Calculated properties

| formula | space group | system | theory | remark | result |
|---|---|---|---|---|---|
| tetragonal Li<sub>4</sub>RhH<sub>4</sub> | I4/m | - | GGA-PBEsol | - | energy of formation -0.44 eV per atom |
| orthorhombic VTaS<sub>4</sub> | Cmmm | - | r²SCAN | - | density of states within about 0.4 eV of the Fermi level 0.442 states/eV per atom; spin polarisation near the Fermi level 55.70 %; largest spin moment on one atom 1.440 μB |
| tetragonal ordered Zn<sub>0.5</sub>Cd<sub>0.5</sub>O | P-4m2 | Mg<sub>Cd</sub>, 1 out of 8 | GGA-PBEsol | - | lattice constant a 3.357 Å; lattice constant c 4.834 Å; mean distance from the doped site to its 4 nearest neighbours 1.983 Å; change in volume per atom -1.964 % |
| hexagonal TaMoSe<sub>4</sub> | P-6m2 | - | GGA-PBE | - | density of states within about 0.4 eV of the Fermi level 0.364 states/eV per atom |
| trigonal ordered In<sub>0.5</sub>Al<sub>0.5</sub>N | P3m1 | (11-20) surface plane, 6.6 Å thin film | PBEsol+D3 | doubtful: it includes the strain energy of another functional's geometry | surface energy 1.87 J/m² |
| InGaPAs | Cm | (010) surface, 4.1 Å film | GGA-PBEsol | - | ionization potential 5.30 eV |
| trigonal MnFeCo | P3m1 | (11-20) surface plane, 6.1 Å thin film | MEAM (force field) | - | surface energy 1.98 J/m² |
| tetragonal HfZr<sub>2</sub>N<sub>3</sub> | I4/mmm | V<sub>N</sub><sup>0</sup> (next to 1 Hf and 5 Zr), 30-site supercell, all Δμ = 0 relative to the elemental phases | GGA-PBEsol | - | defect formation energy 3.50 eV |
| Sn2SSe | Pmn21 | (100) surface, 8.2 Å film | r²SCAN | - | electron affinity 4.05 eV |
| monoclinic SnSi<sub>2</sub>GeO<sub>8</sub> | C2 | - | GGA-PBEsol | - | energy of formation -2.19 eV per atom |
| monoclinic TiSn<sub>3</sub>S<sub>7</sub>Se | Cm | - | GGA-PBEsol | - | calculated widest gap near the Fermi level 0.247 eV; calculated gap between filled and empty levels 0.247 eV |
| rhombohedral NaTiAsCl | R3m | (11-20) surface plane, 5.2 Å thin film | LDA | - | surface energy 0.52 J/m² |
| monoclinic Cs<sub>2</sub>KRbS<sub>6</sub> | Cm | (010) surface plane, 15.3 Å thin film | LDA | - | calculated smallest direct gap 1.276 eV |
| rhombohedral CaHfNP | R3m | (11-20) surface plane, 7.0 Å thin film | rev-vdW-DF2 | - | ionization potential 4.06 eV |
| trigonal ordered ZrS<sub>1.5</sub>Se<sub>0.5</sub> | P3m1 | As<sub>S</sub> (site 1 of 3), x_As = 8.33% | PBE+D3(BJ) | - | lattice constant a 3.667 Å; lattice constant c 11.67 Å; mean distance from the doped site to its 3 nearest neighbours 2.661 Å; change in volume per atom -0.599 % |
| trigonal ordered Hf<sub>0.5</sub>Ti<sub>0.5</sub>S<sub>2</sub> | P-3m1 | - | PBE+D3(BJ) | - | volume 20.0 Å³ per atom |
| trigonal Ti<sub>3</sub>W<sub>3</sub>Al<sub>2</sub>C<sub>4</sub> | P-3m1 | - | LDA | doubtful: it includes the strain energy of another functional's geometry | energy of formation -0.40 eV per atom |
| tungsten (W) | - | W<sub>i</sub><sup>0</sup>, 32-site supercell, all Δμ = 0 relative to the elemental phases | GGA-PBE | doubtful: it includes the strain energy of another functional's geometry | defect formation energy 13.68 eV |
| monoclinic In<sub>3</sub>As<sub>2</sub>P | Cm | - | GGA-PBE | - | volume 28.5 Å³ per atom |
| monoclinic ordered Sn<sub>0.5</sub>Ge<sub>2.5</sub>N<sub>4</sub> | Pm | - | GGA-PBEsol | - | volume 13.0 Å³ per atom |
| orthorhombic Ti<sub>2</sub>SnGeO<sub>8</sub> | Immm | (010) surface plane, 9.8 Å thin film | GGA-PBE | - | ionization potential 7.44 eV |
| monoclinic MgZn<sub>2</sub>S<sub>3</sub> | Cm | - | LDA | - | shortest distance between two atoms 2.277 Å |
| tetragonal PbSi<sub>2</sub>Ge<sub>3</sub> | I-4m2 | (100) surface plane, 4.1 Å thin film | LDA | doubtful: it includes the strain energy of another functional's geometry | surface energy 0.82 J/m² |
| orthorhombic InGa<sub>2</sub>PAs<sub>2</sub> | Imm2 | - | GFN1-xTB (tight binding) | - | volume 24.0 Å³ per atom |